OFR2 gives Cd4Pt4SiGe3 in Pm (remark: doubtful: it includes the strain energy of another functional's geometry) an energy of mixing ΔE_mix (reference states: CdPtSi and CdPtGe, both in space group Pnma) of -1.511 meV/atom.